Calculated properties

We ran r2SCAN+rVV10 on ZrSeS (P21/m, #11) and found that its crystal density is 4.59 g/cm3, its formation energy with respect to competing phases is 2 meV/atom and its atomization energy per atom is 5.60 eV atom⁻¹.
When a (001) slab of hafnium monosilicide (Cmcm, #63) is calculated with r2SCAN meta-GGA, the γ_surf is 1.9 J/m^2.
We ran r2SCAN meta-GGA on Sn6V6Gd (P6/mmm, #191) and found that its volume is 19 Å³ per atom.
We ran r2SCAN meta-GGA on Ni7Ta (I4/mmm, #139) and found that its crystal density is 10.89 g/cm3, its formation energy with respect to competing phases is 46 meV/atom, its atomization energy per atom is 5.19 eV atom⁻¹ and its DOS(EF) is 1.22 per eV per atom.